| formula | system | functional | remark | C_Q (e²qQ/h) of ²H [MHz] | electric-field-gradient (EFG) asymmetry η |
|---|---|---|---|---|---|
| amorphous InGaZnO$_{4}$ (a-InGaZnO$_{4}$) | H atom (neighbours Zn at 1.66 Å (which has 3 O), Ga at 1.71 Å (3 O); nearest O at 2.71 and 2.80 Å) at an O vacancy holding one H (charge -1; as H on metal; the missing O was bonded to 1 Ga and 2 Zn; nearest metals Ga at 1.8 Å, Zn at 2.1 Å, In at 2.5 Å, Zn at 3.0 Å and Zn at 3.4 Å) | r²SCAN | such values missed their lab check, which had only other elements; a learned potential made the glass; metals trap two of the electrons, and in HSE06 such forms are almost never as stable as charge +1; includes a lasting rearrangement of the glass | 0.069 | 0.34 |